Simulation summary

compound; space group; method; theoretical bandgap [eV]
niobium ruthenium silicide NbRu5Si4; No. 123; WC; 0.00